Computed values

crystal  symmetry  case  theory  remark  result
OH-covered amorphous HfO$_2$ (6.7 nm⁻²) whose OH was then replaced by Cl at 6.7 nm⁻²  -  recoil ejection of HfCl from the surface, collective outward surface-normal kick of HfCl, 2 Hf-O and 3 Hf-Cl substrate bonds, Hf 2.37 Å below the highest atom, 1.19 nm² cell, 0 K  HSE06 on r2SCAN geometries  not checked against measurements; a learned potential made the glass  frozen-atom removal energy (to take neutral HfCl far away with every atom frozen) 17.73 eV
amorphous Ga2O3  -  Ga atom (bonded to 6 O; 3.47 Å from the defect) at interstitial H (charge -1; as H on metal; nearest metals Ga at 1.6 Å, Ga at 1.9 Å, Ga at 2.9 Å, Ga at 3.0 Å and Ga at 3.4 Å)  LAK on r2SCAN geometries  such values missed their lab check; a learned potential made the glass; usually not the lowest form at this charge; includes a lasting rearrangement of the glass  quadrupole coupling C_Q of ⁷¹Ga -18.8 MHz
InP(110) slab, initially bare, with O surface coverage of 24.5 atoms per square nanometre  -  1.47 nm² supercell  r2SCAN+rVV10  a rebuilt layer, which a real surface needn't reach  mean Bader charge before the modification (lifted surface P bonded to 4 O of the added atoms) -0.82 e; mean Bader charge after the modification (lifted surface P bonded to 4 O of the added atoms) 3.86 e
Mo(110) (clean surface)  -  F atom (bonded to Ta) of intact adsorbed TaF5, 0.89 nm⁻² coverage  r2SCAN+rVV10  partly dissociated, with a bond stretched by over 18%  bond length F-Ta 1.87 Å; height above the adsorbate-free surface's top heavy atom 3.7 Å
Ni(CH3CH(CH2)CH3)(tmeda)Cl adsorbed on Al-terminated NiAl(100)  -  tmeda: tetramethylethylenediamine  rev-vdW-DF2  some starts fell apart, so it may be short-lived  Ni-Cl bond length within the adsorbate 2.42 Å
bare Al(111)  -  ordered monolayer of the phosphonic acid C12H24F3O3P (R-PO(OH)2 → RPO3H* + ½ H2, R = 12,12,12-trifluorododecyl), 4.84 molecules per nm², 1 per cell  BEEF-vdW on rev-vdW-DF2 geometries  this kind of calculation missed its lab check; such changes were mostly too negative; a thicker slab binds a little more weakly  change in work function on coating -0.37 eV
hexagonal AlN (P63mc) with Ge substituting for 2.78% of the Al atoms (1.3×10²¹ cm⁻³)  -  periodic dopants in the neutral charge state, lattice vectors of the r2SCAN-relaxed undoped host, spin-orbit effects omitted  r²SCAN  not checked against measurements; one dopant per cell can't show mixed charge states  number of free carriers per dopant in the host's bands 0.00
free-standing (100) slab of polar orthorhombic (Pca21) Hf$_{0.5}$Zr$_{0.5}$O$_2$ with 6 cation layers  -  c-axis polar, Hf and Zr planes alternating, 1×2 supercell, no adsorbates, 2 Sm replacing Hf plus 1 O vacancy per 51 Å² cell, dopants in the mid-film layers  r2SCAN+rVV10  not checked against measurements; the doped film is only metastable  mean effective coordination number of Sm 6.15; mean bond length of Sm 2.297 Å; mean Bader charge of Sm 2.10 e; shortest distance from Sm to Sm 3.66 Å; shortest distance from Sm to O vacancy 2.01 Å; mean change in the bond vectors far from the dopants 0.13 Å
corundum (Al$_2$O$_3$)  -  complex formed by a Zr atom occupying an Al lattice site and interstitial H ($\mathrm{Zr_{Al}}$–$\mathrm{H_{i}}$), charge -1, spin 1/2, about C1 symmetry, nucleus: Al with 6 O at 1.83 to 1.98 Å, 3.66 Å from the atom with the most spin  PBEsol on HSE06 geometries  -  quadrupole coupling eQVzz/h of ²⁷Al -3.06 MHz; net spin on the atom (in its Voronoi cell) 0.003 electrons
Ba-substituted Pbca Hf$_{0.5}$Zr$_{0.5}$O$_2$ (antipolar orthorhombic), Ba/(all cations) = 3.12%, compensating O vacancy site fraction = 1.56%  -  epitaxially strained to the (001) plane of the polar phase at +2% biaxial strain, in its own lowest-energy orientation, single Zr$_{16}$Hf$_{15}$BaO$_{63}$ SQS  r2SCAN+rVV10  not checked against measurements  shortest edge of the pseudocubic cell 4.951 Å; middle edge of the pseudocubic cell 5.143 Å; longest edge of the pseudocubic cell 5.377 Å
hydroxylated wurtzite ZnO(0001) surface with a bridging OH density of 5.6 nm⁻²  -  reaction O-H* + Zn(iPr)2 → O-Zn(iPr)* + C3H8 (first ligand exchange), 1.08 nm² supercell  r2SCAN+rVV10  the polar slab has an unscreened field  H-C distance at the transition state (a bond that the reaction forms) 1.43 Å; Zn-O distance at the transition state (a bond that the reaction forms) 2.49 Å; O-H distance at the transition state (a bond that the reaction breaks) 1.23 Å; Zn-C distance at the transition state (a bond that the reaction breaks) 2.21 Å; lower bound on the transition state's imaginary frequency 1157 cm-1
gas-phase dissociative ionization e⁻ + Ta(NMe2) → Ta + NMe2⁺ (rearranged) + 2 e⁻  -  -  CCSD(T)//ωB97X-D3(BJ)  not checked against measurements; an atom's spin-orbit lowering may be too small  thermochemical threshold energy at 0 K 9.30 eV
hydrated HF$_2$⁻ cleaving the Ge-Ge bond of Ge(OGeH$_3$)(GeH$_3$)$_2$-GeH$_3$, a cluster model of Ge under its native oxide  -  explicit solvation by 3 extra waters, 1 molar etchant, direct channel, not via an adduct  PBE0-D3(BJ)/SMD//B3LYP-D4  this method missed its lab check  Gibbs energy of the reactant complex relative to the separated reactants (25 °C) 24.3 kJ/mol; Gibbs energy of the first transition state relative to the separated reactants (Ge-F forms and Ge-Ge breaks, 25 °C) 128.0 kJ/mol; Gibbs energy of the intermediate relative to the separated reactants (with the bond broken and a new group on the center, 25 °C) 115.8 kJ/mol; Gibbs energy of the second transition state relative to the separated reactants (H transfer, 25 °C) 128.2 kJ/mol; Gibbs energy of the product complex relative to the separated reactants (25 °C) 42.5 kJ/mol
an N vacancy with added 2 H near the interface of Si3N4 on the polar faces of GaN  -  6.0 Å into the GaN from interface 2, the N face, (000-1), of GaN against Si3N4  HISS  one site in one model; not checked against measurements  binding energy (positive if bound) relative to 2 free H atoms (charge +1 before and after) 4.30 eV; binding energy (positive if bound) relative to 2 free H atoms (charge 0 before and after) 3.99 eV; binding energy (positive if bound) relative to 2 free H atoms (charge -1 before and after) 4.15 eV; binding energy (positive if bound) relative to 2 free H atoms (Fermi level at the CBM of GaN) 4.15 eV
Al(CH$_2$CHCH$_2$)I$_2$ surface species on a Ni$_2$Al$_3$(10$\bar{1}$1) slab with aluminum termination  -  -  detailed balance with unit sticking on optB88-vdW//rev-vdW-DF2  the same calculation in rev-vdW-DF2 missed its lab check on binding energies  log10 of the desorption rate constant in s⁻¹ (200 °C) -16.1; log10 of the desorption rate constant in s⁻¹ (300 °C) -9.9; log10 of the desorption rate constant in s⁻¹ (400 °C) -5.5
[Mn(C$_6$H$_4$O$_2$)(OH)(H$_2$O)$_2$]- (solvent: water)  -  distorted trigonal bipyramidal, sextet, ligand bound by 2 phenolic O; ligand, in any protonation state: catecholate  ωB97M-V/SMD//B3LYP-D4 with no outer waters  -  lowest Wiberg bond order from Mn to the ligand's phenolic O 0.23; highest Wiberg bond order from Mn to the ligand's phenolic O 0.24; Wiberg bond order from Mn to hydroxide 0.32; lowest Wiberg bond order from Mn to water 0.11; highest Wiberg bond order from Mn to water 0.13
non-crystalline Ga-Zn oxide of metal composition Ga:Zn = 2:1  -  Ga atom (neighbours O at 1.83, 1.84, 1.88 and 1.92 Å; nearest metal Ga at 3.09 Å; 2.63 Å from the defect) at an O vacancy (charge +2; the missing O was bonded to 2 Ga and 1 Zn; nearest metals Ga at 2.3 Å, Ga at 2.5 Å, Ga at 2.6 Å, Zn at 3.1 Å and Ga at 3.4 Å)  r²SCAN  such values missed their lab check; a learned potential made the glass  quadrupole coupling C_Q of ⁷¹Ga -18.6 MHz; field-gradient asymmetry η 0.26
GaAs  -  complex formed by Ga on the As site and a S atom occupying an As lattice site ($\mathrm{Ga_{As}}$–$\mathrm{S_{As}}$), charge +1, spin 1, about Cs symmetry, nucleus: Ga with 3 As at 2.44 to 2.47 Å and 1 Ga at 2.52 Å, 2.52 Å from the atom with the most spin  DD-PBE0 on HSE06 geometries  the ground state is unsure  net spin on the atom (in its Voronoi cell) 0.141 electrons
protonolysis reaction RhCl₃ + (CH₃)₂NNH₂ → Rh(CH₃N(CH₃)NH)Cl₂ + HCl in the gas phase  -  -  r2SCAN-D4//ωB97X-D3(BJ)  the same calculation in ωB97M-V missed its lab check on transition metals' reaction enthalpies; a ground state's spin is unsure  reaction enthalpy at 298 K -111.1 kJ/mol
HfB2  P6/mmm  interstitial V  PBEsol on r2SCAN geometries  not checked against measurements; may not be converged with the cell's size; it pushes an atom of B off its site  solution energy (against bulk V) 11.12 eV
Ti$_3$SiC$_2$  No. 194  vacancy-assisted Pd migration, on the Si sublattice, in a pair with one Si vacancy  r²SCAN  not checked against measurements; activation energies built on it missed their lab check  migration barrier (within the (001) plane) 0.70 eV; top of the highest hop in which the guest moves (above the lowest guest-vacancy pair) 0.32 eV
PSG with a 1:8 P:Si atomic ratio (modeled as Si$_{32}$P$_4$O$_{74}$)  -  reaction P-O + HBr → P-Br + H-O of one molecule with one P-O bond, at a representative 1.55 Å P–O bond, attacked P coordinated by 4 O, leaving O by 1 P and 1 Si, P–O–Si angle 152°  r2SCAN+rVV10  the glass is a bond-switching model  zero-point correction to the energy of the molecule beside the bond before it reacts (relative to the free gas and the empty glass) 0.04 eV; zero-point correction to the reaction energy (from the free gas and the empty glass) 0.15 eV
As dangling bond (backed by one Al, one Ga and one In) near the interface of Al₂O₃ on As-terminated In₀.₅Ga₀.₅As(001)  -  1.1 Å into the In0.5Ga0.5As from interface 1, the upper As-terminated (001) face of In0.5Ga0.5As against Al2O3, total charge 0, reaction: among the atoms of As-H + HF, a step that breaks As-H, Al-O and F-H and forms As-As, O-Al, O-Al, Al-O, Al-O and H-H  HSE  one path at one site in one model; an end point may not be fully relaxed; may include a change elsewhere in the stack; not checked against measurements  reaction energy (final less initial state) -1.41 eV
reaction AlH(Me-amd)* → AlH* + Me-amd* on Al/Cu-terminated θ-CuAl2(101)  -  Me-amd: N,N'-dimethylacetamidinate  rev-vdW-DF2  this method missed its lab check  activation barrier from the adsorbed reactant 0.78 eV